Calculated properties

When a neutral Zn vacancy in Mg2CdZnTe4 (I-42m) (32-atom cell) is calculated with SOGGA, the calculated highest occupied to lowest unoccupied eigenvalue gap is 0.000 eV.

When La substituting for Sc (14-fold site) in Sc2Pd (Fd-3m) (1 in 16) is calculated with PBEsol, the calculated highest occupied to lowest unoccupied eigenvalue gap is 0.000 eV.

When a manganese-for-tungsten substitution (MnW) in orthorhombic Ba2WO5 (Pnma, No. 62) (substitution level 1/4) is calculated with HSE06, the calculated highest occupied to lowest unoccupied eigenvalue gap is 0.763 eV, the cell spin magnetic moment is 1 μB and the largest local spin magnetic moment μ_spin is 1.458 μB.

When a lead-for-gallium substitution (PbGa) (site 4 of 4) in hexagonal Ga4SeS3 (P-6m2, No. 187) (substitution level 1/24) is calculated with HSE06+D3(BJ), the calculated highest occupied to lowest unoccupied eigenvalue gap is 0.419 eV, the cell spin magnetic moment is 1 μB and the largest local spin magnetic moment μ_spin is 0.130 μB.

We ran r2SCAN on a bismuth-for-tellurium substitution (BiTe) in tetragonal AgIn3Sb2Te2 (P-4m2, No. 115) (Bi doping level: 25%) and found that its calculated highest occupied to lowest unoccupied eigenvalue gap is 0.000 eV.

We ran DSH on Cu substituting for Zn in orthorhombic ZnSiN2 (Pna21) (1 in 8) and found that its calculated highest occupied to lowest unoccupied eigenvalue gap is 5.045 eV, its cell spin magnetic moment is 1 μB and its largest local spin magnetic moment μ_spin is 0.877 μB.

When a selenium-for-chlorine substitution (SeCl) (6-fold site) in tetragonal RbCl2 (I4/mmm, No. 139) (substitution level 1/20) is calculated with DD-r²SCANH (remark: doubtful: the cell's symmetry or starting geometry may have kept it from a lower structure), the calculated highest occupied to lowest unoccupied eigenvalue gap is 2.744 eV.

We ran PBEsol on the neutral indium vacancy (VIn) (site 2 of 3) in monoclinic In6NPAs4 (C2, No. 5) (simulation box of 36 atoms) and found that its calculated highest occupied to lowest unoccupied eigenvalue gap is 0.000 eV.

When a neutral copper self-interstitial (Cu_i) in tetragonal Rb2CuF5 (P4/mmm, No. 123) (simulation box of 32 atoms) is calculated with LC-ωPBE, the calculated highest occupied to lowest unoccupied eigenvalue gap is 7.847 eV, the cell spin magnetic moment is 1 μB and the largest local spin magnetic moment μ_spin is 1.291 μB.

We ran N12 on a tellurium-for-antimony substitution (TeSb) (site 4 of 6) in trigonal In5AlSb6 (P3m1, No. 156) (substitution level 1/18) and found that its calculated highest occupied to lowest unoccupied eigenvalue gap is 0.000 eV.

We ran r2SCAN on a neutral tin antisite on the germanium site (SnGe) (site 6 of 6) in monoclinic SnGe3 (C2/m, No. 12) (simulation box of 32 atoms) and found that its calculated highest occupied to lowest unoccupied eigenvalue gap is 0.000 eV.

When InGa3Al3Sb7 (R3m) is calculated with optB88-vdW, the calculated highest occupied to lowest unoccupied eigenvalue gap is 0.025 eV.

When hexagonal Ta5Nb2N7 (P-6m2, No. 187) is calculated with HISS+SOC, the calculated highest occupied to lowest unoccupied eigenvalue gap is 0.029 eV.

We ran PBEsol on a neutral Te-on-Hg antisite (site 2 of 3) in Cd4Hg3Te7 (Imm2) (28-atom cell) and found that its calculated highest occupied to lowest unoccupied eigenvalue gap is 0.000 eV.

We ran HSE06 on a phosphorus-for-tellurium substitution (PTe) (3-fold site) in rhombohedral Sb4Te3 (R-3m, No. 166) (substitution level 1/12) and found that its calculated highest occupied to lowest unoccupied eigenvalue gap is 0.000 eV.

We ran HSEsol on a selenium-for-germanium substitution (SeGe) in hexagonal GST147 (substitution level 1/4) (remark: doubtful: the moment doesn't fit the electron count, so bands are partly filled on this k-mesh) and found that its calculated highest occupied to lowest unoccupied eigenvalue gap is 0.000 eV, its cell spin magnetic moment is 1 μB and its largest local spin magnetic moment μ_spin is 0.283 μB.

We ran r²SCAN+D3(BJ)-ATM+SOC on a selenium-for-antimony substitution (SeSb) in rhombohedral diantimony tritelluride (substitution level 1/14) and found that its calculated highest occupied to lowest unoccupied eigenvalue gap is 0.000 eV.

When the neutral oxygen vacancy (VO) (next to 1 Rh) in trigonal Ba3Rh2BiO9 (P-3m1, No. 164) (simulation box of 30 atoms) is calculated with HSE06 (remark: doubtful: the moment doesn't fit the electron count, so bands are partly filled on this k-mesh), the calculated highest occupied to lowest unoccupied eigenvalue gap is 0.000 eV, the cell spin magnetic moment is 3.5 μB and the largest local spin magnetic moment μ_spin is 0.625 μB.

When Se substituting for As (site 1 of 5) in As5Te7I (P1) (1 in 10) is calculated with MS-B86bl, the calculated highest occupied to lowest unoccupied eigenvalue gap is 0.000 eV.

We ran vdW-DF-C09 on a mercury-for-lithium substitution (HgLi) in rhombohedral LiLuC2O6 (R-3, No. 148) (substitution level 1/4) and found that its calculated highest occupied to lowest unoccupied eigenvalue gap is 0.242 eV.

We ran LDA on an arsenic-for-sulfur substitution (AsS) in orthorhombic Ag2HgSnS2Se2 (Fmm2, No. 42) (As doping level: 25%) and found that its calculated highest occupied to lowest unoccupied eigenvalue gap is 0.000 eV.

We ran HSE06 on a neutral zinc self-interstitial (Zn_i) in hexagonal Sr2CuZn2Sb3 (P63/mmc, No. 194) (simulation box of 48 atoms) and found that its calculated highest occupied to lowest unoccupied eigenvalue gap is 0.000 eV.

We ran vdW-DF3-opt2 on an iodine-for-selenium substitution (ISe) in cubic MgHg3Se4 (P-43m, No. 215) (substitution level 1/16) and found that its calculated highest occupied to lowest unoccupied eigenvalue gap is 0.000 eV.

When a neutral carbon self-interstitial (C_i) in monoclinic SnSi7C8 (C2, No. 5) (simulation box of 48 atoms) is calculated with HSE06, the calculated highest occupied to lowest unoccupied eigenvalue gap is 0.937 eV.

When a tellurium-for-arsenic substitution (TeAs) (next to 3 Ga and 1 In) in monoclinic InGa3As3Sb (Pm, No. 6) (substitution level 1/12) is calculated with PBEsol, the calculated highest occupied to lowest unoccupied eigenvalue gap is 0.000 eV.

We ran r2SCAN on a neutral Sb-on-Ga antisite (site 1 of 3) in In3Ga3As4Sb2 (Pmm2) (24-atom cell) and found that its calculated highest occupied to lowest unoccupied eigenvalue gap is 0.000 eV.

We ran SG4 on a platinum-for-nickel substitution (PtNi) in trigonal ScNi2B (P3212, No. 153) (substitution level 1/18) and found that its calculated highest occupied to lowest unoccupied eigenvalue gap is 0.000 eV.

We ran PBEsol on a tin-for-phosphorus substitution (SnP) (site 1 of 2) in orthorhombic Ga5P3Sb2 (Imm2, No. 44) (substitution level 1/9) and found that its calculated highest occupied to lowest unoccupied eigenvalue gap is 0.000 eV.

When a lead-for-indium substitution (PbIn) in tetragonal Ag2InGaTe4 (I-42m, No. 121) (substitution level 1/4) is calculated with HSE06, the calculated highest occupied to lowest unoccupied eigenvalue gap is 0.000 eV.

When ScCuSe2 (P2/m) is calculated with LDA, the calculated highest occupied to lowest unoccupied eigenvalue gap is 0.137 eV.

When the neutral sulfur vacancy (VS) (next to 2 Sn and 1 Th) in monoclinic Rb2ThSnS4 (P2/m, No. 10) (simulation box of 32 atoms) is calculated with HISS, the calculated highest occupied to lowest unoccupied eigenvalue gap is 1.040 eV.

When a rhodium-for-tantalum substitution (RhTa) in cubic Ta3Al2C (P4132, No. 213) (substitution level 1/12) is calculated with LDA, the calculated highest occupied to lowest unoccupied eigenvalue gap is 0.000 eV.